Simulation summary

LiMg7 (P-6m2), neutral Mg-on-Li antisite, under +0.5% of biaxial strain in the (0001) plane, 48-atom cell
functional: DFT (PBEsol)
mean outward shift of the defect site's first shell of neighbours: 0.021 Å
largest shift of a host atom: 0.025 Å

TaW3Si8 (Pmmm, orthorhombic), neutral W vacancy defect (site 1 of 2), 24-atom supercell
functional: DFT (PBE)
mean outward shift of the defect site's first shell of neighbours: -0.046 Å
largest shift of a host atom: 0.061 Å

TiNiGe (Pnma), neutral Ge vacancy, 24-atom cell
functional: DFT (PBEsol)
mean outward shift of the defect site's first shell of neighbours: -0.126 Å
largest shift of a host atom: 0.197 Å

CrTiZrN3 (P3m1, trigonal), neutral antisite Ti on the Zr sublattice, 24-atom supercell
functional: DFT (PBE)
mean outward shift of the defect site's first shell of neighbours: -0.062 Å
largest shift of a host atom: 0.075 Å

ordered AgNaCl1.5Br0.5 (Pmm2, orthorhombic), neutral antisite Na on the Ag sublattice (next to 6 Cl), +2.4% biaxial strain in the (001) plane of the ordered structure, 32-atom supercell
functional: DFT (PBE)
mean outward shift of the defect site's first shell of neighbours: 0.022 Å
largest shift of a host atom: 0.076 Å

moncheite (platinum ditelluride), neutral Pt vacancy defect, 27-atom supercell
functional: DFT (PBEsol)
mean outward shift of the defect site's first shell of neighbours: 0.119 Å
largest shift of a host atom: 0.119 Å

ordered Sn0.25Si0.25Ge0.5 (P3m1, trigonal), neutral Ge vacancy defect (site 2 of 6), 36-atom supercell
functional: DFT (PBEsol)
mean outward shift of the defect site's first shell of neighbours: -0.508 Å
largest shift of a host atom: 0.509 Å

Mg5CdO6 (C2/m, monoclinic), neutral Mg vacancy defect (site 1 of 3), 24-atom supercell
functional: DFT (PBEsol)
mean outward shift of the defect site's first shell of neighbours: 0.128 Å
largest shift of a host atom: 0.158 Å